Simulation summary

Li₂CaAg₂As₂ (R3̄m)
functional: PET-OMAD-S (machine-learned potential)
volume: 18.2 Å³/atom